Formula	System	Method	Remark	Result
chlorine–krypton neutral-atom pair in isolation	lowest electronic state found, spin-unrestricted	scalar-relativistic r²SCAN	-	net number of unpaired spins (1.1 Å apart) 1; net number of unpaired spins (1.2 Å apart) 1; net number of unpaired spins (1.3 Å apart) 1; net number of unpaired spins (1.4 Å apart) 1; net number of unpaired spins (1.5 Å apart) 1; net number of unpaired spins (1.6 Å apart) 1
an isolated pair of neutral Se and Sr atoms	lowest electronic state found, spin-unrestricted	scalar-relativistic r²SCAN	-	net number of unpaired spins (1.4 Å apart) 0.00; net number of unpaired spins (1.5 Å apart) 2; net number of unpaired spins (1.6 Å apart) 2; net number of unpaired spins (1.8 Å apart) 0.00; net number of unpaired spins (2 Å apart) 0.00; net number of unpaired spins (2.2 Å apart) 0.00
fluorine–mercury neutral-atom pair in isolation	lowest electronic state found, spin-unrestricted	scalar-relativistic r²SCAN	-	net number of unpaired spins (1.2 Å apart) 1; net number of unpaired spins (1.3 Å apart) 1; net number of unpaired spins (1.4 Å apart) 1; net number of unpaired spins (1.5 Å apart) 1; net number of unpaired spins (1.6 Å apart) 1; net number of unpaired spins (1.8 Å apart) 1
chromium–germanium neutral-atom pair in isolation	lowest electronic state found, spin-unrestricted	scalar-relativistic Hartree-Fock	unlike r2SCAN's	net number of unpaired spins (1 Å apart) 2; net number of unpaired spins (1.1 Å apart) 4; net number of unpaired spins (2 Å apart) 8; net number of unpaired spins (2.2 Å apart) 8
sulfur–cesium neutral-atom pair in isolation	lowest electronic state found, spin-unrestricted	scalar-relativistic r²SCAN	-	net number of unpaired spins (2.4 Å apart) 1
boron–krypton neutral-atom pair in isolation	lowest electronic state found, spin-unrestricted	scalar-relativistic r²SCAN	-	net number of unpaired spins (0.125 Å apart) 3; net number of unpaired spins (0.15 Å apart) 3; net number of unpaired spins (0.2 Å apart) 3; net number of unpaired spins (0.25 Å apart) 3; net number of unpaired spins (0.3 Å apart) 3; net number of unpaired spins (0.35 Å apart) 3
an isolated pair of neutral Sn and La atoms	lowest electronic state found, spin-unrestricted	scalar-relativistic ωB97M-V	unlike r2SCAN's	net number of unpaired spins (0.6 Å apart) 5
sodium–yttrium neutral-atom pair in isolation	lowest electronic state found, spin-unrestricted	scalar-relativistic LDA	unlike r2SCAN's	net number of unpaired spins (0.6 Å apart) 0.00; net number of unpaired spins (1 Å apart) 2; net number of unpaired spins (1.1 Å apart) 2; net number of unpaired spins (1.2 Å apart) 2; net number of unpaired spins (1.3 Å apart) 2; net number of unpaired spins (3 Å apart) 2
lithium–zirconium neutral-atom pair in isolation	lowest electronic state found, spin-unrestricted	scalar-relativistic PBE0	unlike r2SCAN's	net number of unpaired spins (0.35 Å apart) 1; net number of unpaired spins (1.6 Å apart) 1; net number of unpaired spins (1.8 Å apart) 3; net number of unpaired spins (2 Å apart) 3
nitrogen–silicon neutral-atom pair in isolation	lowest electronic state found, spin-unrestricted	scalar-relativistic ωB97M-V	unlike r2SCAN's	net number of unpaired spins (0.1 Å apart) 1
neon–phosphorus neutral-atom pair in isolation	lowest electronic state found, spin-unrestricted	scalar-relativistic r²SCAN	-	net number of unpaired spins (2.4 Å apart) 3; net number of unpaired spins (2.6 Å apart) 3; net number of unpaired spins (2.8 Å apart) 3; net number of unpaired spins (3 Å apart) 3
strontium–cesium neutral-atom pair in isolation	lowest electronic state found, spin-unrestricted	scalar-relativistic r²SCAN	-	net number of unpaired spins (0.35 Å apart) 3; net number of unpaired spins (0.4 Å apart) 1; net number of unpaired spins (0.45 Å apart) 1; net number of unpaired spins (0.5 Å apart) 3; net number of unpaired spins (0.6 Å apart) 1; net number of unpaired spins (0.7 Å apart) 1
an isolated pair of neutral H and C atoms	lowest electronic state found, spin-unrestricted	scalar-relativistic r²SCAN	-	net number of unpaired spins (0.05 Å apart) 3; net number of unpaired spins (0.07 Å apart) 3; net number of unpaired spins (0.1 Å apart) 3; net number of unpaired spins (0.125 Å apart) 3; net number of unpaired spins (0.15 Å apart) 3; net number of unpaired spins (0.2 Å apart) 3
nitrogen–strontium neutral-atom pair in isolation	lowest electronic state found, spin-unrestricted	scalar-relativistic r²SCAN	-	net number of unpaired spins (0.45 Å apart) 1; net number of unpaired spins (0.5 Å apart) 1; net number of unpaired spins (0.6 Å apart) 1; net number of unpaired spins (0.7 Å apart) 1; net number of unpaired spins (0.8 Å apart) 1; net number of unpaired spins (0.9 Å apart) 1
tantalum–platinum neutral-atom pair in isolation	lowest electronic state found, spin-unrestricted	scalar-relativistic PBE0	unlike r2SCAN's	net number of unpaired spins (1.5 Å apart) 3; net number of unpaired spins (1.6 Å apart) 3; net number of unpaired spins (1.8 Å apart) 3; net number of unpaired spins (2 Å apart) 3
nickel–molybdenum neutral-atom pair in isolation	lowest electronic state found, spin-unrestricted	scalar-relativistic r²SCAN	-	net number of unpaired spins (1.2 Å apart) 4; net number of unpaired spins (1.3 Å apart) 4; net number of unpaired spins (1.4 Å apart) 4; net number of unpaired spins (1.5 Å apart) 4; net number of unpaired spins (1.6 Å apart) 4; net number of unpaired spins (1.8 Å apart) 4
boron–rhenium neutral-atom pair in isolation	lowest electronic state found, spin-unrestricted	scalar-relativistic r²SCAN	-	net number of unpaired spins (0.2 Å apart) 0.00; net number of unpaired spins (0.25 Å apart) 0.00; net number of unpaired spins (0.3 Å apart) 0.00; net number of unpaired spins (0.35 Å apart) 0.00; net number of unpaired spins (0.4 Å apart) 0.00; net number of unpaired spins (0.45 Å apart) 0.00
silver–gold neutral-atom pair in isolation	lowest electronic state found, spin-unrestricted	scalar-relativistic LDA	unlike r2SCAN's	net number of unpaired spins (1.2 Å apart) 0.00
an isolated pair of neutral Cr and Zr atoms	lowest electronic state found, spin-unrestricted	scalar-relativistic r²SCAN	spin-contaminated, so the true ground state's may differ	net number of unpaired spins (0.3 Å apart) 2; net number of unpaired spins (0.7 Å apart) 0.00; net number of unpaired spins (1.8 Å apart) 2; net number of unpaired spins (2 Å apart) 2
yttrium–gold neutral-atom pair in isolation	lowest electronic state found, spin-unrestricted	scalar-relativistic r²SCAN	-	net number of unpaired spins (0.35 Å apart) 2; net number of unpaired spins (0.4 Å apart) 2; net number of unpaired spins (0.45 Å apart) 4; net number of unpaired spins (0.5 Å apart) 4; net number of unpaired spins (0.6 Å apart) 4; net number of unpaired spins (0.7 Å apart) 2
isolated neutral Nb–Nb atom pair	lowest electronic state found, spin-unrestricted	scalar-relativistic r²SCAN	-	net number of unpaired spins (1.5 Å apart) 0.00; net number of unpaired spins (1.6 Å apart) 0.00; net number of unpaired spins (1.8 Å apart) 2
an isolated pair of neutral Ne and V atoms	lowest electronic state found, spin-unrestricted	scalar-relativistic Hartree-Fock	unlike r2SCAN's	net number of unpaired spins (2.4 Å apart) 3; net number of unpaired spins (2.6 Å apart) 3
iodine–tantalum neutral-atom pair in isolation	lowest electronic state found, spin-unrestricted	scalar-relativistic MP2	less sure, as one determinant describes the pair poorly; unlike r2SCAN's	net number of unpaired spins (2 Å apart) 2
niobium–silver neutral-atom pair in isolation	lowest electronic state found, spin-unrestricted	scalar-relativistic MP2	unlike r2SCAN's	net number of unpaired spins (0.45 Å apart) 4; net number of unpaired spins (0.5 Å apart) 4